| formula | space group | system | functional | remark | result |
|---|---|---|---|---|---|
| trigonal MoN | P3m1 | Sn_{Mo}, 1 in 18 | GGA-PBEsol | - | density of states within about 0.4 eV of the Fermi level 0.541 states/eV per atom |
| tetragonal SnIn₁₂Ca₃ | P4/mmm | Cd_{In} (site 1 of 5), 1 in 24 | r²SCAN | - | density of states within about 0.4 eV of the Fermi level 0.445 states/eV per atom |
| Sr2PdZn | R3m | - | HSE | - | density of states within about 0.2 eV of the Fermi level 0.523 states/eV per atom |
| orthorhombic Zn₃CuAg₂ | Cmmm | - | GGA-PBEsol | - | density of states within about 0.4 eV of the Fermi level 0.241 states/eV per atom |
| trigonal BiZrHfSb | P-3m1 | (11-20) slab, 8.2 Å film | r²SCAN | - | mean distance to the nearest neighbour 2.873 Å; distance between the film's outermost nuclei 7.151 Å; shortest distance between two atoms 2.789 Å |
| monoclinic Cd₃Mg₂STe₄ | Cm | (010) slab, 4.5 Å film | HISS+SOC | - | electron affinity 3.0 eV |
| orthorhombic AlZn₄Au₃Sr₂ | C222 | Li_{Zn} (site 2 of 3), 1 in 12 | GGA-PBEsol | - | density of states within about 0.4 eV of the Fermi level 0.433 states/eV per atom |
| tetragonal Ga₂Pd₅YLa | P4/mmm | Pdᵢ[0], 36-atom cell, from the pure elements | GGA-PBEsol | - | formation energy 0.8 eV |
| InCrO2 | R-3m | - | DFT-LDA | - | density of states within about 0.4 eV of the Fermi level 0.386 states/eV per atom; spin polarisation near the Fermi level 72.53 %; largest spin moment on one atom 2.659 μB |
| Zn4Se3Te | Pmm2 | Sb substituting for Te, 1 in 4 | PBE0 | doubtful | net spin moment of the cell 0.500 μB; largest spin moment on one atom 0.178 μB |
| Li3OsO4 | C2/m | (010) surface, 7.2 Å film | HSE | not the ground state | density of states within about 0.2 eV of the Fermi level 0.153 states/eV per atom; spin polarisation near the Fermi level -11.26 %; largest spin moment on one atom 1.368 μB |
| Rb3LaCl6 | C2/m | - | PET-OMAD-S (machine-learned potential) | - | bulk modulus 15 GPa |
| monoclinic Cu₂RuSc₈ | C2/m | - | r²SCAN | - | theoretical band gap 0.0 eV |
| hexagonal Ag₇Au₂ | P-62m | Pt_{Ag} (11-fold site), 1 in 21 | PET-OMat-S (machine-learned potential) | - | substitution energy -0.1 eV |
| monoclinic TaSiC₂ | Cm | (010) slab, 4.9 Å film | HSE | doubtful: it includes the strain energy of another functional's geometry | surface energy 2.0 J/m² |
| monoclinic Pt₂MgSi₂ | C2/m | - | r2SCAN-L | - | density of states within about 0.2 eV of the Fermi level 0.272 states/eV per atom |
| orthorhombic AuSrP | Immm | (100) slab, 4.3 Å film | HSE | doubtful: it includes the strain energy of another functional's geometry | surface energy 0.8 J/m² |
| HfZr2NbN4 | R-3m | C substituting for N (next to 3 Hf and 3 Zr), 25% C | SG4 | - | density of states within about 0.4 eV of the Fermi level 0.300 states/eV per atom |
| tetragonal GaFe₅P | P4/mmm | Mn_{Fe} (12-fold site), 1 in 20 | r²SCAN | - | density of states within about 0.4 eV of the Fermi level 0.553 states/eV per atom; spin polarisation near the Fermi level -18.94 %; net spin moment of the cell 46.27 μB; largest spin moment on one atom 3.057 μB |
| Hf3TiNbN5 | R3m | - | AM05 | doubtful | density of states within about 0.4 eV of the Fermi level 0.369 states/eV per atom |
| tetragonal HfBa₂Se₄ | I4/mmm | - | HISS | - | theoretical smallest direct gap 1.723 eV; hole mass (harmonic mean over directions) 0.703 m_e |
| GaAl5As3Sb3 | Cm | neutral Ga-on-Al antisite (site 2 of 5), 24-atom cell, from the pure elements | HSE | doubtful: it includes the strain energy of another functional's geometry | formation energy 0.1 eV |
| trigonal Ga₃PdCa₃Ge₂ | P31m | Ge_{Pd}[0], 54-atom cell | r2SCAN+D3(BJ)-ATM | - | density of states within about 0.4 eV of the Fermi level 0.240 states/eV per atom |
| monoclinic ordered In₀.₆₂₅Ga₀.₃₇₅P | Cm | Oᵢ[0], 32-atom cell, from the pure elements | MACE-MPA-0 (machine-learned potential) | - | formation energy -1.8 eV |